DFT results

compound	symmetry	system	method	q_Bader(H) [e]	volume of the H atom's Bader basin [Å3]
hexagonal TiB2	P6/mmm, #191	diffusion of interstitial hydrogen, highest saddle point for diffusion in the (001) plane, H coordinated by 2 B and 2 Ti	DFT (r2SCAN)	-0.62	3.4